Simulation summary

compound & symmetry & case & theory & remark & result & expt. \\
\hline
C4 Si3 Ta1 & P3m1 & nitrogen-for-carbon substitution (NC) (site 2 of 8), 12.5% N & r2SCAN & - & lattice constant a 3.116 Å; lattice constant c 21.21 Å; mean distance from the doped site to its 4 nearest neighbours 2.042 Å; change in volume per atom -1.126 % & - \\
Cu1 Sn4 (110) & Ccce & 5.6 Å film & PBE & - & density of states within about 0.2 eV of the Fermi level 0.410 states/eV per atom & - \\
Ag2 Pt3 & C2/m & - & PBEsol & - & bulk modulus 206 GPa & - \\
Co2 Ni1 Ru1 Si8 & P4/mmm & - & LDA & - & density of states within about 0.4 eV of the Fermi level 0.371 states/eV per atom & - \\
wurtzite zinc sulfide & - & - & HSE06@PBE & - & calculated smallest direct gap 3.219 eV & band gap = 3.91 eV (2H, 2 K, gap at Gamma) \\
Mg3P2 & Pn-3m & (111) surface, 6.9 Å film & revPBE+D3 & - & electron affinity 2.33 eV & - \\
HP3-silicon disulfide (110) & - & 12.0 Å film & PBE & - & surface energy 0.56 J/m² & - \\
Fe2P-type Pt$_{2}$Ge & P$\bar{6}$2m & - & r2SCAN & - & density of states within about 0.2 eV of the Fermi level 0.210 states/eV per atom & - \\
Pb1 Sn2 Sr1 & P4/mmm & - & MACE-MPA-0 (machine-learned potential) & - & shear modulus (Hill average) 18.43 GPa; Young's modulus (Hill average) 47.04 GPa; highest zone-centre vibration of the computed cell 119.9 cm⁻¹; Poisson's ratio (Hill average) 0.276; longitudinal speed of sound in a polycrystal 2.848 km/s; transverse speed of sound in a polycrystal 1.584 km/s & - \\
gallium(II) sulfide & R$\bar{3}$m & freestanding sheet, 3 layers & PBE+D4 & - & electron effective mass 0.20 electron masses & - \\
NaLiMgC2O6 & R3 & - & SevenNet-0 (machine-learned potential) & - & shear modulus (Hill average) 26.30 GPa; Young's modulus (Hill average) 63.82 GPa; highest zone-centre vibration of the computed cell 1390 cm⁻¹; Poisson's ratio (Hill average) 0.213; longitudinal speed of sound in a polycrystal 5.394 km/s; transverse speed of sound in a polycrystal 3.256 km/s & - \\
ordered HfSe$_{1.5}$S$_{0.5}$ & - & freestanding sheet & PBEsol & doubtful: the cell and its end members may not have kept one structure & energy of mixing from HfSe2 and HfS2 as such sheets 1.393 meV/atom & - \\